First-principles data

* rhombohedral Ba-Ir-Cu compound BaIrCu2 in R-3m, No. 166: HISS density of states within about 0.2 eV of the Fermi level 0.300 states/eV per atom, mean Fermi velocity 6.920 10⁵ m/s
* cubic Rh-Pt compound RhPt3 in Pm-3m, No. 221, (001) biaxial strain, ε = -1.2%: r²SCAN theoretical band gap 0.00 eV
* Sn3Mg2Se2Te3 in Immm, +1.5% biaxial strain in the (001) plane, other dimensions held: PBE0 theoretical band gap 1.32 eV
* hexagonal Fe-Pt-Al compound FePtAl in P63/mmc, No. 194: HSE06 theoretical band gap 0.00 eV